compound & space group & system & method & remark & result \\
\hline
4H-SiC & P6$_{3}$mc, #186 & pair made of P at the C position and a Si vacancy, 4H polytype, charge -3, on the Si site with 4 C at 1.88 to 1.89 Å and the C site with 4 Si at 1.89 Å, atom: C with 3 Si at 1.78 Å, 2.1 Å from the defect & PBEsol ΔSCF on r2SCAN geometries & such values missed their lab check & C 1s core-level shift relative to the same site in the perfect crystal -2.79 eV; C 1s XPS chemical shift vs. the mean of all carbon sites in the defect-free crystal -2.81 eV \\
wurtzite GaN & P6$_{3}$mc, #186 & pair made of Al at the Ga position and Zn at the Ga position, q = -1 & r²SCAN & - & Bader charge on a single N atom at 1.1 Å from the defect centre -1.81 e; mean Bader charge on 2 N atoms at 2.5 Å from the defect centre -1.81 e; mean Bader charge on 2 N atoms at 2.6 Å from the defect centre -1.61 e; mean Bader charge on 4 Ga atoms at 2.7 Å from the defect centre 1.61 e; Bader charge on a single N atom at 3.3 Å from the defect centre -1.80 e; Bader charge on a single N atom at 3.4 Å from the defect centre -1.61 e \\
amorphous gallium zinc oxide with an atomic Ga:Zn ratio of 5:1 & - & O atom (bonded to 3 Ga at 1.89 to 1.94 Å), pristine structure from quench run 7 & r²SCAN & such values missed their lab check; a learned potential made the glass & nuclear quadrupole coupling constant C_Q of ¹⁷O 6.94 MHz; EFG asymmetry parameter η 0.12 \\
reaction SiH4* + Cl* → SiH3* + HCl* on Ru/Si-terminated CsCl-type RuSi(110) precovered with 7.2 Cl per nm² & - & 0.97 nm² surface supercell & optB88-vdW//rev-vdW-DF2 & the same calculation in rev-vdW-DF2 missed its lab check on clean surfaces' barriers; the surface itself rearranges; the layer rearranges into a higher form than its reference, and a lower one may exist; it binds differently on the clean surface; the clean surface's value is doubtful & transition-state energy relative to that on the clean surface, both referenced to the gas phase 0.98 eV \\
gas-phase formation of Mo(CH$_{3}$O)I$_{3}$ and HI from MoI$_{4}$ and CH$_{3}$OH by protonolysis & - & - & ωB97X-D3(BJ) & - & reaction entropy change ΔS at 298 K and a pressure of 1 bar 16.0 J/(mol K); change in zero-point energy on reaction -13.1 kJ mol⁻¹ \\
interstitial O at the coincidence interface of RuAl(110) with O-terminated α-quartz SiO2(0001) & - & interfacial solute density of one atom per 1.26 nm², 10:6 surface cells in coincidence at 0°, SiO$_{2}$ side strained by 1.1% and -1% & RPBE & not checked against measurements; an idealized interface, with no sites tried inside the SiO2; the partner has distorted; the host has moments that may be an artifact; the interface was relaxed in a higher electronic state & ΔE$_{seg}$ for the preferred segregation site, vs an interstitial site in bulk RuAl (<0 = bound) -3.16 eV \\
Ir(111), with a quarter layer of O in fcc hollows (2×2) & - & C atom (in C4H12N2Si; bonded to 3 H and N; one of 4 alike) of reacted SiH2(NMe2)2 (split into C4H12N2Si (on Ir and O), H (on O) and H (on Ir)), coverage 0.98 per nm² & r2SCAN+rVV10 & other products may be lower & smallest bonded C–H distance 1.09 Å; largest bond length d(C–H) 1.10 Å; interatomic distance between bonded C and N atoms 1.45 Å; z − z(top heavy atom of the adsorbate-free surface) 3.4 Å \\
WF6 adsorbed on AlN(10-10), with one F on each top Al and one H on each top N & - & coverage 1.08 per nm², intact & r2SCAN+rVV10 & - & q$_{ads}$ (Bader, net) -0.01 e; change in vacuum level on adsorption -0.31 eV \\
Hf & P63/mmc & Ag migration by the interstitial mechanism & r²SCAN & not checked against measurements & dissolution energy of Ag at the rate-limiting saddle point (reference: bulk silver) 3.70 eV \\
bare C54-TiSi2(001) & - & Si atom (bonded to 4 O, and to Si of the surface) of intact adsorbed Si(OEt)4, coverage 0.64 per nm² & RPBE ΔSCF on r2SCAN+rVV10 geometries & not checked against measurements; the thin slab distorts; the surface is metastable, as it has a lower form & core-level Si 2p3/2 binding-energy shift (relative to Si bonded to 4 O in gaseous Si(OEt)4, after adding the adsorbate-free surface's work function) -2.09 eV \\
Si–C scission (cluster: Si(OH)$_{3}$-CH$_{3}$, model for: low-k SiCOH, etchant: aq. F⁻) & - & extra explicit waters: 2, etchant: 1 M, mechanism: associative & LC-ωPBE-D3(BJ)/SMD//B3LYP-D4 & this method missed its lab check & ΔG of the reactant complex vs. separated reactants (25 °C) 5.4 kJ mol⁻¹; free energy of the Si–F bond-forming transition state TS1 relative to the isolated reactants at 25 °C 52.8 kJ mol⁻¹; free energy ΔG of the reaction intermediate referenced to infinitely separated reactants (adduct, 25 °C) 38.8 kJ mol⁻¹; relative free energy of TS2 at 25 °C (Si-C cleavage and H transfer, separated reactants taken as zero) 159.2 kJ mol⁻¹; product-complex free energy at 25 °C, referenced to the free reactants -54.9 kJ mol⁻¹ \\
the gas-phase dissociative electron attachment e⁻ + ZrCl3(hfac) → ZrCl2(hfac) + Cl⁻ & - & hfac: hexafluoroacetylacetonato & ωB97M-V//ωB97X-D3(BJ) & not checked against measurements & E$_{th}$ (thermochemical, 0 K) 0.12 eV \\